Simulation summary

[HSE06] YAl(BO3)2 [Ibam, orthorhombic]: calculated smallest direct gap = 6.55 eV
[r²SCAN] CaYMgTaO6 [Pc, monoclinic]: V/N = 11.8 Å3/atom
[r2SCAN+rVV10] Li3Zn2Al7Sb4Te8 [P1, triclinic]: E_f = -0.56 eV/atom
[r²SCAN] Zr12O23(001) surface [P1, triclinic]: surface energy γ = 1.33 J m-2
[r²SCAN] NiCo7Sn11Sb2Te11 [P-1, triclinic]: V/N = 24.0 Å3/atom
[r²SCAN] ZnInGaO4 [P2/m, monoclinic]: elastic shear modulus = 63 GPa, Young's modulus of elasticity = 168 GPa
[r2SCAN0] Sr16Hf15PoO48 [P-1]: magnetic moment = 0.00 Bohr magnetons per atom
[r²SCAN] Ni4FeO5 [I4/m, tetragonal]: E_f = -1.17 eV/atom